Computed values

Formula & Symmetry & Case & Theory & Strain energy E$_s$ [meV atom⁻¹] & σ (uniaxial, tension positive) [GPa] \\
\hline
Cu$_2$InGaSe$_4$ & I$\bar{4}$, no. 82 & [110] axis strained uniaxially by +1% & PBEsol & 0.496 & 0.708 \\